According to vdW-DF-C09, LaZnGeI (space group R-3m) (+2.4% biaxial strain in the (0001) plane) has a theoretical minimum direct energy gap of 0.584 eV.
According to DFT-r2SCAN, monoclinic BiLuSi2O7 (space group C2, monoclinic) (remark: doubtful) has an electron effective mass m* of 1.94 m_e.